First-principles data

## V6CN in Pm
r2SCAN meta-GGA results
D_calc: 6.05 g/cm3
cohesive energy (E_coh): 5.64 eV atom⁻¹
electronic DOS g(E_F): 0.465 per eV per atom

## BiScO4 in I41md
r2SCAN meta-GGA results
D_calc: 6.79 g/cm3
formation energy with respect to competing phases: 40 meV per atom
cohesive energy (E_coh): 5.06 eV atom⁻¹

## Cu2ZrYAs3 in #160
r2SCAN meta-GGA results
D_calc: 6.60 g/cm3
formation energy with respect to competing phases: 11 meV per atom
cohesive energy (E_coh): 4.66 eV atom⁻¹
electronic DOS g(E_F): 0.15 per eV per atom

## SnMg2SeI4 in #63
r2SCAN meta-GGA results
D_calc: 3.65 g/cm3
formation energy with respect to competing phases: 100 meV per atom
cohesive energy (E_coh): 2.72 eV atom⁻¹

## Ga2Al7As9 in P31m
r²SCAN+rVV10 results
D_calc: 4.08 g/cm3
formation energy with respect to competing phases: 2 meV per atom
cohesive energy (E_coh): 3.89 eV atom⁻¹

## Al2MgCaLi2N4 in #7
r2SCAN meta-GGA results
D_calc: 2.93 g/cm3
formation energy with respect to competing phases: 42 meV per atom
cohesive energy (E_coh): 4.47 eV atom⁻¹

## Re4Cu3NaO12 in #204
r2SCAN meta-GGA results
D_calc: 9.15 g/cm3
cohesive energy (E_coh): 5.24 eV atom⁻¹
electronic DOS g(E_F): 0.252 per eV per atom

## SnInMgAs3 in #44
r²SCAN+rVV10 results
D_calc: 4.83 g/cm3
formation energy with respect to competing phases: 43 meV per atom
cohesive energy (E_coh): 3.20 eV atom⁻¹

## MgAu2HfO4 in C2/c
r2SCAN meta-GGA results
D_calc: 10.14 g/cm3
formation energy with respect to competing phases: 64 meV per atom
cohesive energy (E_coh): 5.43 eV atom⁻¹

## Pt2NiCo2Fe in #65
r2SCAN meta-GGA results
D_calc: 13.57 g/cm3
formation energy with respect to competing phases: 52 meV per atom
cohesive energy (E_coh): 5.19 eV atom⁻¹
electronic DOS g(E_F): 0.67 per eV per atom

## Pt2Ta in #164
r2SCAN meta-GGA results
D_calc: 19.70 g/cm3
cohesive energy (E_coh): 6.85 eV atom⁻¹
electronic DOS g(E_F): 0.676 per eV per atom

## RhAlTe4 in #10
r²SCAN+D4 results
D_calc: 7.01 g/cm3
formation energy with respect to competing phases: 78 meV per atom
electronic DOS g(E_F): 0.42 per eV per atom

## SnSi2O6 in P-1
r²SCAN+rVV10 results
D_calc: 3.96 g/cm3
formation energy with respect to competing phases: 117 meV per atom
cohesive energy (E_coh): 5.93 eV atom⁻¹

## Al7LiO2N6 in #164
r2SCAN meta-GGA results
D_calc: 3.23 g/cm3
formation energy with respect to competing phases: 113 meV per atom
cohesive energy (E_coh): 5.67 eV atom⁻¹

## GaVRu2 in #225
r²SCAN+rVV10 results
D_calc: 10.14 g/cm3
formation energy with respect to competing phases: -146 meV per atom
cohesive energy (E_coh): 5.90 eV atom⁻¹
electronic DOS g(E_F): 0.13 per eV per atom

## RbB4CN3 in #63
r2SCAN meta-GGA results
D_calc: 2.35 g/cm3
formation energy with respect to competing phases: 1 meV per atom
cohesive energy (E_coh): 6.29 eV atom⁻¹

## Zr30In5CBi18 in #162
r2SCAN meta-GGA results
D_calc: 9.52 g/cm3
formation energy with respect to competing phases: 28 meV per atom
cohesive energy (E_coh): 4.76 eV atom⁻¹
electronic DOS g(E_F): 0.42 per eV per atom

## OsIrSbTeSeS in #7
r²SCAN+rVV10 results
D_calc: 10.72 g/cm3
formation energy with respect to competing phases: 91 meV per atom
cohesive energy (E_coh): 4.90 eV atom⁻¹

## NiHfAs in #194
r2SCAN meta-GGA results
D_calc: 10.72 g/cm3
formation energy with respect to competing phases: 136 meV per atom
cohesive energy (E_coh): 5.39 eV atom⁻¹
electronic DOS g(E_F): 0.08 per eV per atom

## Rb2CuTaTe4 in Fddd
r²SCAN+rVV10 results
D_calc: 5.33 g/cm3
formation energy with respect to competing phases: 7 meV per atom
cohesive energy (E_coh): 3.76 eV atom⁻¹

## Ga2MgSiP4 in #31
r2SCAN meta-GGA results
D_calc: 3.18 g/cm3
formation energy with respect to competing phases: 17 meV per atom
cohesive energy (E_coh): 3.71 eV atom⁻¹

## Zn2Pd5Ca in #139
r2SCAN meta-GGA results
D_calc: 9.37 g/cm3
formation energy with respect to competing phases: 2 meV per atom
cohesive energy (E_coh): 3.79 eV atom⁻¹
electronic DOS g(E_F): 0.23 per eV per atom

## Ga2ZnNi3 in #187
r2SCAN meta-GGA results
D_calc: 7.61 g/cm3
cohesive energy (E_coh): 3.83 eV atom⁻¹
electronic DOS g(E_F): 0.278 per eV per atom

## ZnCu2S3 in #194
r²SCAN+rVV10 results
D_calc: 4.60 g/cm3
formation energy with respect to competing phases: 194 meV per atom
cohesive energy (E_coh): 3.52 eV atom⁻¹
electronic DOS g(E_F): 0.16 per eV per atom